At the r2SCAN level, Be₃CoS₄ (No. 31) shows a ρ_calc of 2.88 g/cm3, a formation energy with respect to competing phases of 41 meV/atom and a cohesive energy (E_coh) of 4.50 eV per atom.
At the a learned potential, quasi-harmonic to first order, on a structure that the potential relaxed and DFT didn't level, aluminium oxide (Al₂O₃) (No. 12) shows an αL (directional avg., 300 K, ML potential) of 4.1 ppm/K, a MLIP-predicted mean CLTE, 300 K to 1000 K of 6.0 ppm/K, a thermodynamic Grüneisen parameter at 300 K computed with a machine-learned interatomic potential of 0.90 and a thermal pressure coefficient αK_T at 300 K (MLIP) of 2.52 MPa/K. Experimentally, Al2O3 (phase not stated) has a linear thermal expansion coefficient of 9 10⁻⁶/K (approximate) and a Grüneisen parameter of 1.27.
At the r2SCAN level, a Zn₄P₆N₁₂S(110) slab (No. 217) (remark: may be polar) shows a surface energy of 2.20 J m-2.
According to r2SCAN, NbO2 (P21/c) has a ρ_calc of 5.90 g/cm3, a formation energy with respect to competing phases of -22 meV/atom and a cohesive energy (E_coh) of 6.83 eV per atom. Measurements on NbO2 (I41/a) find a density of 5.9 g/cm³ (X-ray). Measurements on NbO2 (tetragonal, I41/a) find a cohesive energy of 6.9272 eV per atom (0 K).
At the r2SCAN level, Zr₂B₂C (No. 166) shows a phonon-limited resistivity at 300 K along the most conductive direction (r2SCAN) of 7.33 uOhm cm, a maximum-to-minimum directional resistivity ratio from the r²SCAN functional of 1.09, a phonon-limited resistivity at 77 K from the Ziman formula (r2SCAN) of 0.36 uOhm cm, a relative temperature coefficient of the electron-phonon resistivity, d(ln ρ)/dT, at 300 K of 0.528 % per K, a Drude relaxation time at 300 K (r2SCAN) of 37.6 fs and a r2SCAN plasma frequency of 4.10 eV.
According to Meep, on r2SCAN, WFe₂B₂ (No. 65) has a dense L/S contrast of the mask of 93.7 % and a mask-induced best-focus difference between two pitches of 6.9 nm.
At the r2SCAN level, Cu₂Zn₃Ga (No. 164) shows a ρ_calc of 8.25 g/cm3, a formation energy with respect to competing phases of 102 meV/atom, a cohesive energy (E_coh) of 2.52 eV per atom and a density of states at the Fermi level of 0.21 per eV per atom.
According to r2SCAN, a Ti₂GeN(101̄2) slab (No. 194) has a surface energy of 1.84 J m-2.
At the r2SCAN level, a Ga₂GeS(103) slab (No. 122) shows a surface energy of 0.77 J m-2.
According to r2SCAN+rVV10, LiAl₃N₂O₂F₁₂ (No. 166) has a net magnetization of 0.00 μ_B/atom.
According to r2SCAN+U, Cu3CdO4 (Pm-3n) has a bulk modulus of 177 GPa.
At the r2SCAN level, Sr₄TiNb₃O₁₂ (No. 229) shows a V/N of 12.9 A^3/atom.
At the r2SCAN level, LiInO2 (I41/amd) shows a high-frequency dielectric constant ε∞ used in the polaron model of 3.96 and a static relative permittivity εs entering the polaron model of 21.7.
At the anisotropic Eliashberg theory in r2SCAN level, TmTa5B12 (R-3m) shows a r2SCAN superconducting critical temperature from the anisotropic Eliashberg equations of 4.7 K.
At the r2SCAN level, a CuZn₂GaSe₄(100) slab (No. 82) shows a surface energy of 0.89 J m-2.
At the r2SCAN+rVV10 level, the (10-1) surface of KNaAl2Sb8 (Pm) (remark: may be polar) shows a surface energy of 0.51 J m-2.
At the r2SCAN level, Ni₃Be₃P (No. 160) shows a bulk modulus of 176 GPa.
At the r2SCAN level, a CoNi₂Si₆(0001) slab (No. 164) (spin polarisation off) shows a work function of 4.78 eV.
At the r2SCAN+U level, Mg4NiO5 (P63/mmc) shows a modulus of rigidity of 121 GPa and a Young's modulus E of 295 GPa.
According to r2SCAN, Na2NiTiO4 (P2/m) has a modulus of rigidity of 80 GPa and a Young's modulus E of 198 GPa.
At the r2SCAN level, MnGeN2 (I-42d) (temperature: 300) shows a fractional four-phonon contribution to the inverse lifetime of heat-carrying phonons at 300 K from Boltzmann transport theory at the r2SCAN level of 6.0 % and a phonon mean free path at 50% cumulative lattice thermal conductivity at 300 K (BTE, r2SCAN) of 272.8 nm.
According to r2SCAN, LiTl₂FeF₆ (No. 225) has a ρ_calc of 6.96 g/cm3, a formation energy with respect to competing phases of -6 meV/atom and a cohesive energy (E_coh) of 4.04 eV per atom.
At the strained cells' levels (r2SCAN, without spin-orbit coupling) level, CdSnO3 (Pnma) (temperature: 300, bands: hse06, carriers: electrons, doping: 19) shows an electron deformation potential of 7.3 eV.
According to HSE06, LiBeSb (P63mc) has a calculated lowest direct bandgap of 1.77 eV and a calculated band gap with SOC of 1.13 eV.
According to Boltzmann equation in r2SCAN+U, MoBO₃ (No. 167) (temperature: 300) (remark: without scattering by spins) has an average lattice thermal conductivity at 300 K (r2SCAN+U) of 37.6 W/mK, a lattice thermal conductivity along the least conductive direction at 300 K (BTE, r2SCAN+U) of 34.44 W/mK and a ratio of maximum to minimum directional lattice thermal conductivity at 300 K from the Boltzmann transport equation with r2SCAN+U of 1.14.
According to PBEsol, TaNi₄H₄ (No. 87) has a modulus of rigidity of 41 GPa and a Young's modulus E of 115 GPa.
At the Boltzmann equation in PET-OMat, on a structure that the potential relaxed and DFT didn't level, iron(III) tellurate (Fe₂TeO₆) (No. 136) (temperature: 300) shows a relative weight of the Wigner coherence term in κ_lat at 300 K (BTE with an ML interatomic potential) of 2.26 %, a four-phonon scattering fraction for heat-carrying phonons at 300 K (BTE, MLIP) of 3.8 %, a phonon MFP at 50% of cumulative κL at 300 K from the Boltzmann transport equation with an MLIP of 54.1 nm, a BTE-calculated a-axis lattice thermal conductivity κL at T = 300 K using a machine learning potential (MLP) of 14.50 W/mK, a lattice contribution to the thermal conductivity along b at 300 K (Boltzmann transport, ML interatomic potential) of 14.50 W/mK and a κL along c at 300 K (MLIP-BTE) of 20.23 W/mK.
At the vdW-DF3-opt2 level, Nb₃WTe₆Se₂ (No. 44) shows a V/N of 24.6 A^3/atom.
At the r2SCAN+rVV10 level, a Cd₄SiAs₄(011) slab (No. 4) (remark: perhaps lowered by a distortion) shows a surface energy of 0.62 J m-2.
At the HSE06 level, Cs6Cu2Si2Te7Se (Cm) (temperature: 300) shows a κL along c at 300 K (HSE06, phonon BTE) of 0.35 W/mK.
According to phonons at Γ and the response to a field (r2SCAN+rVV10), SrZn₂Sb₂ (No. 62) (temperature: 300, carriers: electrons, doping: 19) has a relative permittivity εr (static, AMSET input) of 25.6 and a ħω_po of 16 meV.
According to r2SCAN, TiOs3B8 (P63/mmc) has an electrical resistivity of a square nanowire 8 nm wide at 300 K (r2SCAN) of 7.2 uOhm cm.